DFT results

crystal  symmetry  theory  Js [T]  Fermi-level spin polarization [%]
La5Pd2Au  I4/mcm  r2SCAN  0.073  -12